DFT results

| Formula | Case | Method | Remark | BE(C 1s) relative to E_vac of the surface prior to adsorption (single-line experimental calibration) [eV] |
|---|---|---|---|---|
| (101) face of alpha-cristobalite SiO2 carrying 4.9 hydroxyls per square nanometre as single silanols | C atom (in C6H18N3Zr; bonded to 3 H and C; one of 2 alike) of the adsorbed product of the step O-Zr(NEtMe)3* + NH3 → O-Zr(NH2)(NEtMe)2* + HNEtMe (earlier: Zr(NEtMe)4 binds at O-H and loses NEtMe as HNEtMe), coverage 0.61 per nm² | PBEsol ΔSCF on r2SCAN+rVV10 geometries | its lab check passed, but had no case like this; the product may have lower forms | 289.80 |